crystal & theory & remark & nitride etch rate via the additive pathway normalized to the total nitride etch rate & log10 of the nitride removal rate by etching (nm/min) & log₁₀ S (selectivity for nitride) \\
\hline
HF with acetic acid, 200 °C, 15000 Pa & B3LYP-D3(BJ) saddle energies with OrbMol vibrations in Eyring rates & the pressure is the additive's, beside 1,000 Pa of HF & 0.97 & -1.54 & 3.96 \\